Computed values

- AcP2O6Cl (C2/c, monoclinic): r2SCAN me* along c 0.69 m_e, effective mass of electrons along the crystallographic a axis 0.88 m_e, electron effective mass along the b axis 3.1 m_e
- Cs2NbOF5 (I4mm, tetragonal): r2SCAN electron mass m* in the basal (ab) plane 20 m_e
- Na2CePmS4 (P2/m, monoclinic): r2SCAN electron effective mass along the b axis 0.85 m_e, effective electron mass at 3° to the a* axis 0.86 m_e, electron effective mass in a direction tilted 3 degrees from the c axis 0.88 m_e
- La2OS2 (P21/c, monoclinic): r2SCAN electron effective mass along the b axis 1.2 m_e, effective electron mass along c* 1.8 m_e, effective mass of electrons along the crystallographic a axis 11 m_e
- YAgTeSe (P21, monoclinic): r2SCAN+rVV10 electron effective mass me* at 4° to [10−1] 0.50 m_e, effective electron mass at 28° to the a* axis 0.64 m_e, electron effective mass along the b axis 0.65 m_e
- GdCuOS (P4/nmm, tetragonal): r2SCAN electron mass m* in the basal (ab) plane 0.34 m_e, me* along c 0.62 m_e
- CrVO3 (R-3, rhombohedral): r2SCAN+U electron mass m* in the basal (ab) plane 4.7 m_e
- C20H16Cl6N4O4 (P-1, triclinic): r2SCAN+rVV10 electron effective mass at 12° from the normal to the ac plane 1.8 m_e, electron effective mass at 6° from the a axis 2.7 m_e
- Na[B(OH)3][B3O3F2(OH)2] (P-1, triclinic): r2SCAN effective electron mass at 2° to the a* axis 0.51 m_e, effective electron mass along a direction 4° from [010] 0.65 m_e, electron mass 7° off the ab-plane normal 0.67 m_e
- AgAsS2 (C2/c, monoclinic): r2SCAN electron effective mass me* at 8° to [101] 0.41 m_e, electron effective mass along the b axis 1.4 m_e, electron effective mass me* at 8° to [10−1] 3.0 m_e
- SmPoCl (P4/nmm, tetragonal): r2SCAN+rVV10 electron mass m* in the basal (ab) plane 0.31 m_e, me* along c 0.94 m_e
- Hg3SnTe2Cl6 (C2/m, monoclinic): r2SCAN+rVV10 electron effective mass me* at 7° to [10−1] 0.28 m_e, electron effective mass along the b axis 0.32 m_e, electron mass 23° off the ab-plane normal 0.60 m_e
- Na2SrCeS4 (P2/m): r2SCAN electron effective mass along the b axis 9.1 m_e
- C14H15N3 (Cc): r2SCAN+rVV10 electron effective mass along the b axis 3.8 m_e, effective electron mass at 16° to the a* axis 4.4 m_e, electron effective mass in a direction tilted 16 degrees from the c axis 11 m_e
- Cr(SO4)F (C2/c, monoclinic): r2SCAN+U effective electron mass m*e (∥ [101]) 1.0 m_e, effective electron mass m*e (∥ [10−1]) 1.7 m_e, electron effective mass along the b axis 5.8 m_e
- C20H14ClNO3 (P-1, triclinic): r2SCAN+rVV10 electron effective mass at 17° from the normal to the ac plane 14 m_e, electron effective mass at 17° from the a axis 28 m_e